Simulation summary

Compound	Case	Method	Remark	Result
amorphous In-Ga oxide (In:Ga = 1:2)	Ga atom (neighbours O at 1.79, 1.88 and 1.89 Å; nearest metal Ga at 2.73 Å; 2.04 Å from the defect) with the most spin in its sphere at an O vacancy (charge +1; the missing O was bonded to 3 Ga; nearest metals Ga at 1.8 Å, Ga at 2.0 Å, Ga at 2.2 Å, In at 3.3 Å and Ga at 3.4 Å)	r2SCAN	a learned potential made the glass; this form is never the stable one in HSE06	s-orbital spin population in the atom's PAW sphere 0.083 electrons; p-projected spin density integrated over the atomic PAW sphere 0.098 electrons; d component of the site-projected spin magnetisation (PAW sphere) 0.007 electrons
gaseous WO2(OEt)2	name: diethoxodioxotungsten	binary-encounter-Bethe (BEB) theory on Hartree-Fock orbitals with an ωB97M-V threshold	not checked against measurements; Hartree-Fock's electronic state may differ from DFT's	electron-impact ionisation rate coefficient for Maxwellian electrons at kT = 2 eV 1.6e-16 m³/s; electron-impact ionisation rate coefficient for Maxwellian electrons at kT = 3 eV 1.8e-15 m³/s; electron-impact ionisation rate coefficient for Maxwellian electrons at kT = 5 eV 1.6e-14 m³/s; electron-impact ionisation rate coefficient for Maxwellian electrons at kT = 10 eV 1e-13 m³/s
2H-WSe2	substitutional Mn on the W site	G0W0 from r2SCAN + r2SCAN+rVV10 relaxation energies	a lower state may be missing; less sure for a partly filled d or f shell; not converged with the cell's size; not checked against measurements	(+1/0) thermodynamic transition level above the valence band edge 0.51 eV
bare Ru(0001)	N atom (in C6H18HfN3; bonded to 2 C and Hf) of the adsorbed product of the step Hf(NMe2)4 → Hf(NMe2)3* + NMe2*, coverage 0.99 per nm²	r2SCAN on r2SCAN+rVV10 geometries	the product may have lower forms	Bader atomic charge q(N) in the electronic ground state -1.31 e